Task: estimate the RPBE result for the (111) surface of Co in Fm-3m.
Answer: adsorption energy of O by RPBE 0.02 eV, adsorption energy of C by RPBE 2.22 eV and adsorption energy of C less that of O by RPBE 2.195 eV

Task: estimate the RPBE result for the (20-25) surface of Y2Pt3Cu in R-3m (slab: large).
Answer: adsorption energy of O by RPBE -2.13 eV, adsorption energy of CO by RPBE -1.60 eV and adsorption energy of O less that of CO by RPBE -0.528 eV

Task: estimate the RPBE result for the (010) surface of Y2RhZn in P21/m (slab: large).
Answer: adsorption energy of O by RPBE -2.204 eV

Q: What does RPBE give for the (111) surface of β-MgPd3 in Pm-3m?
A: The adsorption energy of O by RPBE is 1.01 eV, the adsorption energy of C by RPBE is 2.10 eV and the adsorption energy of C less that of O by RPBE is 1.095 eV.

Task: estimate the RPBE result for the (110) surface of Mn3Ni20P6 in Fm-3m (slab: large).
Answer: adsorption energy of O by RPBE -0.59 eV

Q: What does RPBE give for the (201) surface of Ti2ReB2 in P4/mbm?
A: The adsorption energy of O by RPBE is -1.944 eV.

Task: estimate the RPBE result for the (103) surface of NdMnIrSi2 in P4/nmm (slab: large).
Answer: adsorption energy of O by RPBE -1.303 eV

Q: What does RPBE give for HfZrC in Imma (slab: large)?
A: The adsorption energy of O by RPBE is -3.113 eV.

Task: estimate the RPBE result for η2-CuAl (remark: −1.10 eV and −1.57 eV on other faces).
Answer: adsorption energy of O by RPBE -1.47 eV

Q: What does RPBE give for the (10-14) surface of HfNbC2 in R-3m?
A: The adsorption energy of O by RPBE is 0.237 eV.

Q: What does RPBE give for the (31-1) surface of Ti2Nb2C3 in C2/m?
A: The adsorption energy of O by RPBE is -2.12 eV.

Task: estimate the RPBE result for the (10-10) surface of Ti3VGa2N2 in P3m1.
Answer: adsorption energy of O by RPBE -1.751 eV

Task: estimate the RPBE result for the (0001) surface of Zr2InN in P63/mmc (slab: large).
Answer: adsorption energy of O by RPBE -3.088 eV

Q: What does RPBE give for the (011) surface of Mg6NiO8 in Cmmm?
A: The adsorption energy of O by RPBE is 2.74 eV, the adsorption energy of Cl by RPBE is 0.93 eV and the adsorption energy of O less that of Cl by RPBE is 1.81 eV.

Q: What does RPBE give for the (100) surface of Y2Ta3Si4 in P21/c?
A: The adsorption energy of O by RPBE is -1.635 eV.

Q: What does RPBE give for the (010) surface of LaNi3PdGa in P2/m (slab: large)?
A: The adsorption energy of O by RPBE is -1.07 eV.